Calculated properties

Compound; Symmetry; System; observed; Theory; Result
rocksalt CaTe; Fm-3m; -; density = 4.33 g/cm³ (B1), cohesive energy = 662 kJ/mol (heats of formation); r2SCAN+rVV10; "density 4.35 g/cm³; decomposition energy (negative if stable) -998 meV atom⁻¹; cohesive energy (E_coh) 4.29 eV atom⁻¹"
CaRbPO4; P2_1/m; -; -; r2SCAN meta-GGA; "density 3.28 g/cm³; decomposition energy (negative if stable) -8 meV atom⁻¹; cohesive energy (E_coh) 5.36 eV atom⁻¹"
PbAg2P2O7; P-1; -; -; r2SCAN meta-GGA; "density 5.93 g/cm³; decomposition energy (negative if stable) 4 meV atom⁻¹; cohesive energy (E_coh) 4.68 eV atom⁻¹"
MgInGaO4; Imma; -; -; r2SCAN meta-GGA; "density 5.73 g/cm³; decomposition energy (negative if stable) 35 meV atom⁻¹"
Sr4N2IBr; R-3m; -; -; r2SCAN meta-GGA; "density 4.71 g/cm³; decomposition energy (negative if stable) 2 meV atom⁻¹; cohesive energy (E_coh) 3.83 eV atom⁻¹"
orthorhombic Bi2SiO5; Cmc2_1; -; -; r2SCAN+rVV10; "density 7.97 g/cm³; decomposition energy (negative if stable) 2 meV atom⁻¹; cohesive energy (E_coh) 5.07 eV atom⁻¹"
V2TiO4; Fd-3m; -; -; r2SCAN+U+rVV10; "density 4.63 g/cm³; decomposition energy (negative if stable) 7 meV atom⁻¹"
ZrRhAs; F-43m; -; -; r2SCAN meta-GGA; "density 7.98 g/cm³; decomposition energy (negative if stable) 9 meV atom⁻¹; cohesive energy (E_coh) 5.82 eV atom⁻¹"
Hg2CuBS4; I-4; -; -; r2SCAN meta-GGA; "density 6.52 g/cm³; decomposition energy (negative if stable) 34 meV atom⁻¹; cohesive energy (E_coh) 3.16 eV atom⁻¹"
alpha-quartz SiO2; -; -; density = 2.65 g/cm³ (β-quartz (low-temperature form, trigonal), 293 K), cohesive energy = 6.41 eV per atom (α-quartz); r2SCAN meta-GGA; "density 2.63 g/cm³; decomposition energy (negative if stable) -390 meV atom⁻¹; cohesive energy (E_coh) 6.47 eV atom⁻¹"
MnGa2; P4/mmm; -; -; r2SCAN meta-GGA; "density 6.59 g/cm³; decomposition energy (negative if stable) 20 meV atom⁻¹; cohesive energy (E_coh) 3.13 eV atom⁻¹; DOS(EF) 0.50 per eV per atom"
Cu6Pm5; Cmmm; -; -; r2SCAN meta-GGA; "density 7.56 g/cm³; decomposition energy (negative if stable) 21 meV atom⁻¹; DOS(EF) 0.72 per eV per atom"
Ba2NaIO6; Fm-3m; -; -; r2SCAN meta-GGA; "density 5.95 g/cm³; decomposition energy (negative if stable) -80 meV atom⁻¹; cohesive energy (E_coh) 4.35 eV atom⁻¹"
BiZn2N; Pnma; NM calculation; -; r2SCAN+rVV10; "density 7.88 g/cm³; cohesive energy (E_coh) 2.59 eV atom⁻¹; DOS(EF) 0.284 per eV per atom"
Mn3TeO6; R-3; -; density = 5.19 g/cm³ (Mg3TeO6 type, pycnometry); r2SCAN+U; "density 5.28 g/cm³; decomposition energy (negative if stable) 9 meV atom⁻¹"
TaOs3; P63/mmc; -; -; r2SCAN meta-GGA; "density 20.94 g/cm³; decomposition energy (negative if stable) 72 meV atom⁻¹; cohesive energy (E_coh) 8.20 eV atom⁻¹; DOS(EF) 1.27 per eV per atom"
α-AgK2F4; -; -; -; r2SCAN meta-GGA; "density 3.54 g/cm³; decomposition energy (negative if stable) 20 meV atom⁻¹; cohesive energy (E_coh) 3.43 eV atom⁻¹"
MnTiO3; Pnma; -; MnTiO3 (pyrophanite, R-3): density = 4.54 g/cm³; r2SCAN+U; "density 4.84 g/cm³; decomposition energy (negative if stable) 51 meV atom⁻¹"
chalcopyrite-type CuPN2; -; -; -; r2SCAN+rVV10; "density 5.35 g/cm³; decomposition energy (negative if stable) -14 meV atom⁻¹; cohesive energy (E_coh) 4.64 eV atom⁻¹"
Ga6Au3Ca2; P-62m; -; -; r2SCAN meta-GGA; "density 8.18 g/cm³; decomposition energy (negative if stable) 10 meV atom⁻¹; cohesive energy (E_coh) 3.39 eV atom⁻¹; DOS(EF) 0.32 per eV per atom"
HgGeS; P2_1/m; -; -; r2SCAN+rVV10; "density 6.96 g/cm³; decomposition energy (negative if stable) 79 meV atom⁻¹; cohesive energy (E_coh) 2.73 eV atom⁻¹"
NbBO4; I4_1/amd; -; density = 5.27 g/cm³ (zircon type, X-ray density); r2SCAN meta-GGA; "density 5.23 g/cm³; decomposition energy (negative if stable) -53 meV atom⁻¹; cohesive energy (E_coh) 6.80 eV atom⁻¹"
NiLaAs2; P4/nmm; -; -; r2SCAN+rVV10; "density 7.14 g/cm³; decomposition energy (negative if stable) 66 meV atom⁻¹; cohesive energy (E_coh) 4.83 eV atom⁻¹; DOS(EF) 0.85 per eV per atom"
Co10FeB3; Cmc2_1; -; -; r2SCAN meta-GGA; "density 8.40 g/cm³; decomposition energy (negative if stable) 85 meV atom⁻¹; cohesive energy (E_coh) 5.11 eV atom⁻¹; DOS(EF) 0.79 per eV per atom"